formula, space group, case, functional, result
orthorhombic MgCa3O4, Pmmm, "neutral vacant Mg site, 32-atom cell", HSE, theoretical widest DOS gap near the Fermi level EF 4.794 eV; theoretical energy of the lowest unoccupied state relative to the highest occupied state 0.189 eV; total spin magnetic moment of the cell 2 μB; largest atomic spin magnetic moment 0.418 μB
hexagonal HgCd2S3, P6_3mc, "neutral S on the Hg site, 36-atom cell", HSE, theoretical widest DOS gap near the Fermi level EF 1.409 eV; theoretical energy of the lowest unoccupied state relative to the highest occupied state 1.409 eV